crystal, space group, method, result
ZnAuTi4N2, "P-6m2, no. 187", DFT (r2SCAN), elastic constant (C11) 321 GPa; elastic constant (C12) 94.7 GPa; elastic constant (C13) 95.5 GPa; elastic constant (C33) 307 GPa; elastic constant (C44) 73.7 GPa
NpRb4Se5, "I4, no. 79", r2SCAN+rVV10, mean Bader basin volume (Rb) 29.5 Å³; mean Bader basin volume (Np) 21.3 Å³; mean Bader basin volume (Se) 43.6 Å³